{"formula": "PtRu", "sg": "R-3m", "case": "(0001) face", "xc": "learned potential, on a structure that it relaxed and DFT didn't", "adsorption energy of H by a learned potential, on a structure that it relaxed and DFT didn't [eV]": -0.19, "adsorption energy of CO by a learned potential, on a structure that it relaxed and DFT didn't [eV]": -1.03, "adsorption energy of H less that of CO by a learned potential, on a structure that it relaxed and DFT didn't [eV]": 0.84}
{"formula": "Ta2CN", "sg": "I41/amd", "case": "(100) face, slab: large", "xc": "learned potential, on a structure that it relaxed and DFT didn't", "adsorption energy of H by a learned potential, on a structure that it relaxed and DFT didn't [eV]": -0.22, "adsorption energy of S by a learned potential, on a structure that it relaxed and DFT didn't [eV]": -1.23, "adsorption energy of H less that of S by a learned potential, on a structure that it relaxed and DFT didn't [eV]": 1.02}
{"formula": "Ga3Cu2Co12Fe15", "sg": "P-4m2", "case": "(001) face, slab: large", "xc": "learned potential, on a structure that it relaxed and DFT didn't", "adsorption energy of H by a learned potential, on a structure that it relaxed and DFT didn't [eV]": -0.38, "adsorption energy of N by a learned potential, on a structure that it relaxed and DFT didn't [eV]": -0.03, "adsorption energy of H less that of N by a learned potential, on a structure that it relaxed and DFT didn't [eV]": -0.35}
{"formula": "Co2IrGe3As3", "sg": "Pc", "case": "(30-2) surface, slab: large", "xc": "learned potential, on a structure that it relaxed and DFT didn't", "adsorption energy of H by a learned potential, on a structure that it relaxed and DFT didn't [eV]": -0.53, "adsorption energy of S by a learned potential, on a structure that it relaxed and DFT didn't [eV]": -0.90, "adsorption energy of H less that of S by a learned potential, on a structure that it relaxed and DFT didn't [eV]": 0.37}
{"formula": "GeOs4Te7", "sg": "R3", "case": "(10-11) surface, slab: large", "xc": "learned potential, on a structure that it relaxed and DFT didn't", "adsorption energy of H by a learned potential, on a structure that it relaxed and DFT didn't [eV]": -0.38, "adsorption energy of O by a learned potential, on a structure that it relaxed and DFT didn't [eV]": 0.94, "adsorption energy of H less that of O by a learned potential, on a structure that it relaxed and DFT didn't [eV]": -1.32}
{"formula": "AlNiCu2", "sg": "F-43m", "case": "(110) face, slab: large", "xc": "learned potential, on a structure that it relaxed and DFT didn't", "adsorption energy of H by a learned potential, on a structure that it relaxed and DFT didn't [eV]": -0.45, "adsorption energy of CH3 by a learned potential, on a structure that it relaxed and DFT didn't [eV]": 0.75, "adsorption energy of H less that of CH3 by a learned potential, on a structure that it relaxed and DFT didn't [eV]": -1.20}
{"formula": "CuMn3V4", "sg": "Pmma", "case": "(001) face, slab: large", "xc": "learned potential, on a structure that it relaxed and DFT didn't", "adsorption energy of H by a learned potential, on a structure that it relaxed and DFT didn't [eV]": -0.30, "adsorption energy of S by a learned potential, on a structure that it relaxed and DFT didn't [eV]": -1.75, "adsorption energy of H less that of S by a learned potential, on a structure that it relaxed and DFT didn't [eV]": 1.45}
{"formula": "C11b niobium disilicide", "sg": "I4/mmm", "case": "(110) face, slab: large", "xc": "learned potential, on a structure that it relaxed and DFT didn't", "adsorption energy of H by a learned potential, on a structure that it relaxed and DFT didn't [eV]": -0.12}
{"formula": "Cu3Pd12Sb4", "sg": "P63/m", "case": "(0001) face, slab: large", "xc": "learned potential, on a structure that it relaxed and DFT didn't", "adsorption energy of H by a learned potential, on a structure that it relaxed and DFT didn't [eV]": -0.56, "adsorption energy of S by a learned potential, on a structure that it relaxed and DFT didn't [eV]": -1.23, "adsorption energy of H less that of S by a learned potential, on a structure that it relaxed and DFT didn't [eV]": 0.67}
{"formula": "Nb11MnAs2Te14", "sg": "Pm", "case": "(001) face, slab: large", "xc": "learned potential, on a structure that it relaxed and DFT didn't", "adsorption energy of H by a learned potential, on a structure that it relaxed and DFT didn't [eV]": -0.56, "adsorption energy of N by a learned potential, on a structure that it relaxed and DFT didn't [eV]": -0.67, "adsorption energy of H less that of N by a learned potential, on a structure that it relaxed and DFT didn't [eV]": 0.12}
{"formula": "Re4CN", "sg": "P-6m2", "case": "(0001) surface", "xc": "learned potential, on a structure that it relaxed and DFT didn't", "adsorption energy of H by a learned potential, on a structure that it relaxed and DFT didn't [eV]": -0.81, "adsorption energy of N by a learned potential, on a structure that it relaxed and DFT didn't [eV]": 0.08, "adsorption energy of H less that of N by a learned potential, on a structure that it relaxed and DFT didn't [eV]": -0.90}
{"formula": "PtGaSi", "sg": "F-43m", "case": "(111) surface", "xc": "learned potential, on a structure that it relaxed and DFT didn't", "adsorption energy of H by a learned potential, on a structure that it relaxed and DFT didn't [eV]": -0.32, "adsorption energy of CO by a learned potential, on a structure that it relaxed and DFT didn't [eV]": -0.39, "adsorption energy of H less that of CO by a learned potential, on a structure that it relaxed and DFT didn't [eV]": 0.08}
{"formula": "Mn2Ir3Ga", "sg": "P4/mmm", "case": "(001) surface, slab: large", "xc": "learned potential, on a structure that it relaxed and DFT didn't", "adsorption energy of H by a learned potential, on a structure that it relaxed and DFT didn't [eV]": -0.48}
{"formula": "Al7Ga5Mo16B16", "sg": "Cmm2", "case": "(001) face, slab: large", "xc": "learned potential, on a structure that it relaxed and DFT didn't", "adsorption energy of H by a learned potential, on a structure that it relaxed and DFT didn't [eV]": -0.40, "adsorption energy of C by a learned potential, on a structure that it relaxed and DFT didn't [eV]": 2.54, "adsorption energy of O by a learned potential, on a structure that it relaxed and DFT didn't [eV]": 0.10, "adsorption energy of CO by a learned potential, on a structure that it relaxed and DFT didn't [eV]": -0.26}
{"formula": "Hg3Ni", "sg": "P-3m1", "case": "(10-10) face, slab: large", "xc": "learned potential, on a structure that it relaxed and DFT didn't", "adsorption energy of H by a learned potential, on a structure that it relaxed and DFT didn't [eV]": 0.07, "adsorption energy of O by a learned potential, on a structure that it relaxed and DFT didn't [eV]": 1.70, "adsorption energy of H less that of O by a learned potential, on a structure that it relaxed and DFT didn't [eV]": -1.63}
{"formula": "Fe3V17Sb16", "sg": "P2", "case": "(100) face, slab: large", "xc": "learned potential, on a structure that it relaxed and DFT didn't", "adsorption energy of H by a learned potential, on a structure that it relaxed and DFT didn't [eV]": 0.08, "adsorption energy of S by a learned potential, on a structure that it relaxed and DFT didn't [eV]": -1.52, "adsorption energy of H less that of S by a learned potential, on a structure that it relaxed and DFT didn't [eV]": 1.60}